SnAsBr in I4_1/a by r²SCAN+rVV10 => shear modulus 8 GPa, Young's modulus 20 GPa
KMoO3 in Pm-3m by r²SCAN+rVV10 => shear modulus 133 GPa, Young's modulus 330 GPa
Ni-Bi compound NiBi in Cmcm by r2SCAN => shear modulus 32 GPa, Young's modulus 85 GPa
lithium beryllium niobium oxide (Li2BeNb2O5) in R3m by r2SCAN => shear modulus 117 GPa, Young's modulus 287 GPa
manganese germanide (Mn5Ge3) in P6_3/mcm by r2SCAN => shear modulus 62 GPa, Young's modulus 155 GPa
scandium hafnium nitride (Sc2HfN3) in P-3m1 by r2SCAN => shear modulus 177 GPa, Young's modulus 424 GPa
Zr4CAs in Cmc2_1 by r2SCAN => shear modulus 58 GPa, Young's modulus 150 GPa
Zr7TiNi8BAs7 in Cm by r2SCAN => shear modulus 80 GPa, Young's modulus 207 GPa